Computed values

Calculations on Si₃N₄/Si(001) interface with a nearby nitrogen vacancy (2.1 Å into the amorphous Si3N4 from interface 1) with r2SCAN (remark: one site in one model; a lower state of another sort isn't counted; the same calculation in HSE06 missed its lab check) yield a (+1/0) charge transition level above the Si VBM of 0.31 eV.

Calculations on Mo migration by the vacancy mechanism in HfB2 (P6/mmm) (on Hf's site, paired with a vacancy of Hf) with PBEsol on r2SCAN geometries (remark: not checked against measurements; a lower path may be missing; activation energies built on it missed their lab check) yield an E_m in the (001) plane of 6.92 eV and an energy of the highest solute–vacancy exchange transition state above the lowest-energy solute–vacancy pair of 6.92 eV.

Calculations on an O atom (bonded to 2 In and 2 Zn at 1.90 to 2.18 Å) in amorphous oxide with a metal composition of In:Ga:Zn = 5:1:3 (defect-free, quenched sample 6) with r2SCAN with semicore states (remark: such values missed their lab check; a learned potential made the glass) yield a C_Q(¹⁷O) of 1.19 MHz.

Calculations on Si₃H₈* dissociation into SiH₃SiH₂SiH₂* and H* on Si-terminated NiSi₂(111) with 8.7 preadsorbed Cl atoms per nm² (1.15 nm² cell) with optB88-vdW//rev-vdW-DF2 (remark: not checked against measurements; the surface itself rearranges; the layer rearranges into a higher form than its reference, and a lower one may exist) yield a ΔE of reaction with adsorbates at infinite separation of 0.81 eV.

With HISS, we obtain for vacant O site near the boundary between non-crystalline HfO₂ and non-crystalline Al₂O₃ (5.5 Å into the amorphous HfO2 from interface 1, at a site bonded to 3 Hf) (remark: one site in one model; a metastable level in HSE06; not converged with the cell's size; the same calculation in HSE06 missed its lab check) a (+1/0) charge transition level above the VBM of amorphous HfO₂ of 4.82 eV.

Calculations on an In atom (bonded to 5 O; to 6 O without the defect; 2.61 Å from the defect) at an O vacancy (charge +2; the missing O was bonded to 3 In and 1 Zn; nearest metals In at 2.3 Å, In at 2.5 Å, In at 2.6 Å, In at 2.8 Å and Zn at 2.9 Å) in non-crystalline In-Zn oxide of metal composition In:Zn = 2:1 with r2SCAN (remark: not checked against measurements; a learned potential made the glass; includes a lasting rearrangement of the glass; without the cell's charged background, about 0.2 eV higher per unit of positive charge; with the core hole its sign may differ) yield an In 1s BE shift (initial state only) vs. mean In BE of the defect-free film of 0.22 eV and a change in the atom's initial-state In 1s binding energy on introducing the defect of -0.14 eV.

Calculations on an In atom (bonded to 5 O; 3.82 Å from the defect) at an O vacancy (charge +2; the missing O was bonded to 2 In and 2 Zn; nearest metals Zn at 2.1 Å, In at 2.2 Å, In at 2.4 Å, Zn at 3.1 Å and In at 3.8 Å) in amorphous oxide with a metal composition of In:Ga:Zn = 3:1:1 with HSE06 on r2SCAN geometries (remark: such values missed their lab check, which had only other elements; a learned potential made the glass) yield an indium-115 quadrupolar coupling C_Q of 268 MHz.

Calculations on Os₃(CO)₉Se₂ as a crystalline solid (molecular crystal, space group P-1, 2 formula units per primitive cell) with rev-vdW-DF2 yield an average length of the Os–C bonds of 1.910 angstrom, an average length of the Os–Se bonds of 2.551 angstrom, a mean Os···Os distance of bridged pairs of 2.882 angstrom, a shortest O···C contact between neighbouring molecules of 3.09 angstrom, a shortest Se···O contact between neighbouring molecules of 3.30 angstrom and an intermolecular d_min(O···O) of 3.03 angstrom.

Calculations on a regular Si-N bond at the nitrogen-treated SiO₂/4H-SiC interface, polar faces (1.2 Å into the 4H-SiC from interface 2, the C face, (000-1), of 4H-SiC against nitrided SiO2, total charge 0, reaction: Si-N + H2 → Si-H + H-N) with r2SCAN (remark: one path at one site in one model; not checked against measurements) yield an energy barrier from the initial state to the transition state of 1.80 eV, an E_a,rev of 0.69 eV and a total-energy change from initial to final state of 1.11 eV.

Calculations on a vacuum-separated ZrO₂ (111) slab containing 6 cation planes and constructed from the non-centrosymmetric orthorhombic structure (space group Pca2_1) (polar axis c, with 1 × (OH⁻ added on the positive face and H⁺ added on the negative face), doped with 1 Si for Zr per 46 Å² cell, dopants in the middle layers) with r2SCAN+rVV10 (remark: not checked against measurements) yield a dopant-induced mean bond-vector change of cation layer 1 (layers counted from the polarization's positive face) of 0.02 angstrom, a dopant-induced mean bond-vector change of cation layer 2 (layers counted from the polarization's positive face) of 0.04 angstrom, a dopant-induced mean bond-vector change of cation layer 3 (layers counted from the polarization's positive face) of 0.12 angstrom, a dopant-induced mean bond-vector change of cation layer 4 (layers counted from the polarization's positive face) of 0.41 angstrom, a dopant-induced mean bond-vector change of cation layer 5 (layers counted from the polarization's positive face) of 0.25 angstrom and a dopant-induced mean bond-vector change of cation layer 6 (layers counted from the polarization's positive face) of 0.10 angstrom.

With DD-PBE0, we obtain for an interstitially incorporated N₂ molecule in amorphous gallium-zinc oxide (Ga:Zn molar ratio of 2:1) (mean over sites beside voids) (remark: a learned potential made the glass; not checked against measurements; a lower hop is often missed; one hop doesn't show how mobile it is) a barrier height of the easiest single hop of N₂ to a new site, charge state 0 of 1.41 eV.

Calculations on NiCl₂ adsorbed on the Ni (111) facet with r2SCAN+rVV10//rev-vdW-DF2 (remark: the same calculation in rev-vdW-DF2 missed its lab check) yield an adsorbate binding energy (negative = attractive) of -3.24 eV and a formation energy w.r.t. Ni(s) + HCl(g) + H₂(g) of -2.16 eV.